At the r²SCAN level, the In_Hf-In_Hf complex in baddeleyite-type HfO2 (charge state 0) shows an O Bader charge (one atom, 1.3 Å from the defect center) of -1.33 e, an O Bader charge (one atom, 2.0 Å from the defect center) of -0.71 e, an O Bader charge (one atom, 2.4 Å from the defect center) of -1.29 e, an O Bader charge (one atom, 2.7 Å from the defect center) of -1.33 e, an O Bader charge (one atom, 2.9 Å from the defect center) of -1.33 e and an O Bader charge (one atom, 3.0 Å from the defect center) of -1.35 e.
According to r²SCAN on r²SCAN+rVV10 geometries, a surface O atom (bonded to 3 Zr, and to B of the adsorbate; 0.8 Å below the adsorbate-free surface's top heavy atom) beside intact adsorbed BCl3 on hydroxylated monoclinic ZrO2(-111) surface (4.5 bridging OH/nm²) (coverage = 0.75/nm2) (remark: a bond of the surface opens) has a ground-state Bader charge of O of -1.54 e and a QTAIM charge of O in the presence of the core hole, including the hole's charge of -0.92 e.
According to r²SCAN on r²SCAN+rVV10 geometries, a surface O atom (bonded to H and Si, and to Ga of the adsorbate; donating an H bond to O; 0.1 Å below the adsorbate-free surface's top heavy atom) beside the adsorbed product of the step O-GaCl2* + Sb(SiMe3)3 → O-GaCl(Sb(SiMe3)2)* + SiMe3Cl (earlier: GaCl3 monomer binds at O-H and loses Cl as HCl) on low-cristobalite SiO2 (101) facet terminated by single silanols at 4.9/nm² (coverage = 0.61/nm2) (remark: the product may have lower forms; less sure, as electrons probably drifted into a level that the hole pulls down) has a QTAIM charge of O in the presence of the core hole, including the hole's charge of -0.91 e.
According to r²SCAN, the N_O-Zr_Al complex in alpha-Al2O3 (charge state 0) has an O Bader charge (one atom, 2.7 Å from the defect center) of -1.68 e, an O Bader charge (one atom, 2.9 Å from the defect center) of -1.68 e, an O Bader charge (one atom, 3.0 Å from the defect center) of -1.68 e, an O Bader charge (one atom, 3.1 Å from the defect center) of -1.62 e, an O Bader charge (one atom, 3.3 Å from the defect center) of -1.67 e and an O Bader charge (one atom, 3.4 Å from the defect center) of -1.67 e.
At the r²SCAN level, the In_Ga-In_Ga complex in beta-Ga2O3 (charge state 0, at the Ga site coordinated by 6 O at 1.94–2.07 Å) shows an average Bader charge of 2 O atoms 1.5 Å from the defect center of -1.31 e, an average Bader charge of 2 O atoms 2.5 Å from the defect center of -1.29 e, an average Bader charge of 2 O atoms 2.6 Å from the defect center of -1.31 e, an average Bader charge of 2 Ga atoms 2.7 Å from the defect center of 2.00 e, an average Bader charge of 4 O atoms 3.4 Å from the defect center of -1.29 e and an average Bader charge of 2 O atoms 3.7 Å from the defect center of -1.30 e.
At the r²SCAN on r²SCAN+rVV10 geometries level, an O atom (in C2H8NOTi; bonded to H and Ti) of the adsorbed product of the step (O)2Ti(NMe2)2* + H2O → (O)2Ti(NMe2)(OH)* + HNMe2 (earlier: Ti(NMe2)4 binds at O-H and loses NMe2 as HNMe2, then the grafted group loses NMe2 as HNMe2 to another O-H) on hydroxyl-covered anatase TiO2(001) with a terminal OH density of 4.7 × 10¹⁴ cm⁻² (coverage = 0.78/nm2) (remark: the real surface's full reconstruction is left out; one NMe2 had taken a further hydrogen beforehand, which the equation doesn't show; the product may have lower forms) shows a ground-state Bader charge of O of -1.28 e, a QTAIM charge of O in the presence of the core hole, including the hole's charge of -0.78 e and an increase in the adsorbate's Bader electron population with the core hole (an overestimate of the charge transfer) of 0.31.
According to r²SCAN on r²SCAN+rVV10 geometries, an O atom (in AlClHO; bonded to H and Al; accepting an H bond from O) of the adsorbed product of the step O-AlMeCl* + H2O → O-AlCl(OH)* + CH4 (earlier: AlMe2Cl monomer binds at O-H and loses Me as CH4) on hydroxylated hexagonal La2O3(0001), with 10.0 OH per nm² (coverage 0.83 per nm²) (remark: one of several forms of this termination; the surface is metastable, as it has a lower form; the product may have lower forms) has a ground-state Bader charge of O of -1.47 e.
At the r²SCAN level, Hf on Y's site next to Zr on Y's site in cubic Y2O3 in Ia-3 (charge 0, on the Y site with 6 O at 2.25 to 2.33 Å) shows an O Bader charge (one atom, 1.3 Å from the defect center) of -1.40 e, an O Bader charge (one atom, 2.6 Å from the defect center) of -1.44 e, an average Bader charge of 2 O atoms 2.7 Å from the defect center of -1.44 e, an average Bader charge of 2 O atoms 2.8 Å from the defect center of -1.45 e, an Y Bader charge (one atom, 2.9 Å from the defect center) of 2.21 e and an average Bader charge of 2 O atoms 3.1 Å from the defect center of -1.46 e.
At the r²SCAN on r²SCAN+rVV10 geometries level, an O atom (bonded to C, and to Zn of the surface) of intact adsorbed HCOOH on pristine wurtzite ZnO(10-10) (coverage = 0.75/nm2) (remark: at best metastable, as a reacted form is lower) shows a ground-state Bader charge of O of -1.26 e, a QTAIM charge of O in the presence of the core hole, including the hole's charge of -0.72 e and an increase in the adsorbate's Bader electron population with the core hole (an overestimate of the charge transfer) of 0.35.